Formula	Space group	Theory	Remark	Result	observed
RuSn	P213	r2SCANh	-	volume 16.9 Å³ per atom	-
K2SeO3	P-3m1	r2SCAN meta-GGA	-	magnetic moment 0.00 μB per atom	-
MgPd₅Si	#123	r2SCAN meta-GGA	-	formation energy -0.60 eV per atom	-
Cs₃CuSi₄	#115	HSE06 hybrid DFT	-	calculated least direct gap 1.31 eV; calculated band gap with spin-orbit coupling 1.19 eV; density 3.36 g/cm³; energy above competing phases 40 meV/atom	-
L10 NiPt	#123	r2SCAN meta-GGA	-	formation energy -0.13 eV per atom	Pt0.5Ni0.5 (alloy, Fm-3m): formation enthalpy = -9.264 kJ/mol (298 K, solid solution, from solid Pt and Ni)
AgBaO₈S₂	#12	r2SCAN meta-GGA	-	formation energy -1.69 eV per atom	-
Be₁₆Se₁₉Zn₄	#82	r2SCAN+rVV10	-	formation energy -0.86 eV per atom	-
BaRu₈Ta₁₀	#123	r2SCAN meta-GGA	-	density 12.90 g/cm³; cohesive energy 7.16 eV/atom; states at Fermi level 0.489 per eV per atom	-
NiO₂	#62	r2SCAN+rVV10	-	volume 9.2 Å³ per atom	-
Ge₂SiZr₅	#140	r2SCAN meta-GGA	-	volume 19.4 Å³ per atom	-
NiZn10Si9P20	I-4	r2SCAN meta-GGA	-	volume 18.8 Å³ per atom	-
SeZr₂	#58	r2SCAN+rVV10	-	mean surface energy of the equilibrium shape 1.63 J/m²; share of the equilibrium shape on its main form of face 17 %; flatness of the equilibrium shape 1.09; elongation of the equilibrium shape 1.09; sphericity of the equilibrium shape 0.95; formation energy of a 5 nm particle -0.834 eV per atom	-
SrIrO3	Cmmm	r2SCAN meta-GGA	-	largest atomic moment 0.52 μB; magnetisation 0.01 T; size of the spin polarisation at Fermi level 11 %; lead of parallel spins over the best other order -42.5 meV per magnetic atom	-
Pt₈V (301)	#139	RPBE	-	adsorption energy of O by RPBE -0.45 eV; adsorption energy of CO by RPBE -1.38 eV; adsorption energy of O less that of CO by RPBE 0.93 eV	-
Cr46Rh7Al6	I4/mmm	r2SCAN meta-GGA	the magnetic order is undecided	largest atomic moment 2.61 μB; magnetisation 0.08 T; size of the spin polarisation at Fermi level 9 %	-
AlBaMg	#129	r2SCAN meta-GGA	-	shear modulus 17 GPa; Young's modulus 41 GPa	-
AgTaO3	R-3c	HSE06 hybrid DFT	-	calculated band gap 3.48 eV	-
AgAuBeO₄	#67	DD-r2SCANH with spin-orbit coupling	-	calculated band gap 1.37 eV	-
W2Mn2SiB4	Immm	r2SCAN meta-GGA	-	formation energy -0.29 eV per atom	-
CsRh₂₈Te₄	#123	r2SCAN+rVV10	-	magnetic moment 0.00 μB per atom	-
ordered Ba₀.₇₅Ca₀.₂₅F₂	#139	r2SCAN meta-GGA	-	volume 18.1 Å³ per atom	-
Bi₇Rb₆Te₁₄ (0001)	#164	r2SCAN+rVV10	-	surface energy 0.23 J/m²	-
Tl3AsTe3	P213	r2SCAN+rVV10	-	bulk modulus 22 GPa	-
AlCuS₄Zn₂	#7	r2SCAN meta-GGA	-	magnetic moment 0.00 μB per atom	-